Calculated properties

Calculations on monoclinic BeAs2 [C2/c] ((001) biaxial strain, ε = -1.6%) with HSE06 yield a calculated smallest direct gap of 1.057 eV, a hole mass (harmonic mean over directions) of 0.216 m_e, an energy relative to the unstrained cell of 4.921 meV/atom and a mean in-plane stress, positive in tension of -2.616 GPa.
With HSE06, we obtain for cubic Mg2RuH6 [Fm-3m] (pressurized to 6 GPa) a calculated smallest direct gap of 4.641 eV.
With PET-OMat-S (machine-learned potential), we obtain for tetragonal FeRhCo2 [P4/mmm] (remark: without LO-TO splitting) a top optical phonon of 251 cm⁻¹.
With r²SCAN, we obtain for Mn14FeAl [Amm2] a net moment of 3.40 μB per atom.
With HSE06, we obtain for NaSc2NbO6 [R3] an energy of formation of -3.17 eV per atom.
With HSE06, we obtain for tetragonal Nb5WCo4 [P4/mmm] (uniaxial [001] strain of +1.5%) a density of states within about 0.2 eV of the Fermi level of 0.692 states/eV per atom, an energy relative to the unstrained cell of 3.452 meV/atom and a uniaxial stress, positive in tension of 4.946 GPa.
With HLE16, we obtain for tetragonal Li2BaSiO4 [I-42m] (with the lattice vectors of Li2BaGeO4) a hole mass (harmonic mean over directions) of 1.807 m_e.
Calculations on tetragonal AlNb2Mo [P4/mmm] with PET-OMat-S (machine-learned potential) yield a shear modulus (Hill average) of 53.95 GPa, a Young's modulus (Hill average) of 145.6 GPa, an energy relative to the Immm structure of -28.11 meV/atom, a Poisson's ratio (Hill average) of 0.350, a longitudinal speed of sound in a polycrystal of 5.570 km/s and a transverse speed of sound in a polycrystal of 2.679 km/s.
With HSE06, we obtain for tetragonal YMnC [P42/mmc] (remark: not the ground state) a net moment of 1.21 μB per atom.
Calculations on triclinic ordered Cd0.5Hg0.5VO3 [P1] with HSE06 yield a calculated band gap of 2.21 eV.
With DD-r2SCANH, we obtain for Rb2BaCd2S4 [C2/m] (on the lattice of Cs2BaCd2S4) a calculated band gap of 3.48 eV.
With r²SCAN, we obtain for tetragonal HfRu2Cu [P4/mmm] (pressurized to 12 GPa) a lattice constant a of 3.855 Å, a lattice constant c of 3.734 Å, a density of 13.29 g/cm³, a mean distance to the nearest neighbour of 2.683 Å, a shortest distance from Ru to its first shell of neighbours of 2.683 Å and a longest distance from Ru to its first shell of neighbours of 2.726 Å.